compound	symmetry	case	functional	result
Mg3Cd3Se2Te4	P3m1, #156	+0.5% (0001) biaxial strain	RS-DDH	calculated E_gap 1.98 eV
SrLa2Ga3	P4/mmm, #123	-	r²SCAN	formation energy per atom -0.54 eV atom⁻¹
TiNb2Pt	Ama2, #40	-	HSE06	density of electronic states g(E) within roughly 0.2 eV on either side of the Fermi level 0.458 states/eV per atom
InBiO4	Cmcm, #63	-	BEEF-vdW	formation energy per atom -1.00 eV atom⁻¹